First-principles data

Task: estimate the r²SCAN+rVV10 result for Sb₂Sr₂CaCu₂O₈ in I4/mmm.
Answer: formation energy -1.85 eV/atom

Task: estimate the PBEsol+D3 result for Zn₃SeTe₂ in P3m1.
Answer: hole mass (harmonic mean over directions) 0.193 m_e, shear modulus (Hill average) 21.23 GPa, Young's modulus (Hill average) 56.78 GPa, elastic constant C11 92.87 GPa and elastic constant C12 44.51 GPa

Q: What does PET-MAD-S 1.6 (machine-learned potential) give for SnSi₃CGe₃ in Cm?
A: The elastic Debye temperature is 415.5 K.

Q: What does rVV10 give for GeY₃SbS₇ in P3m1 (fixed GeBi₃SbS₇ cell)?
A: The mean distance to the nearest neighbour is 2.718 Å and the mean distance from the Y site to its 6 nearest neighbours is 2.792 Å.

Task: estimate the LDA result for filled skutterudite LaFe₄P₁₂ (+2.25% biaxial (001) strain at constant perpendicular cell length).
Answer: energy relative to the unstrained cell 18.11 meV/atom and mean in-plane stress, positive in tension 8.956 GPa

Q: What does PBEsol give for Cd₅ZnS₅Se in P31m (remark: doubtful)?
A: The static dielectric constant is 9.8.

Task: estimate the r2SCAN result for CrSeTe in P3m1 (+2.25% shear strain between [0001] and [11-20]).
Answer: magnetic moment 0.82 μB/atom

Q: What does r2SCAN give for yellow-phase CsPbI₃?
A: The calculated smallest direct gap is 2.884 eV.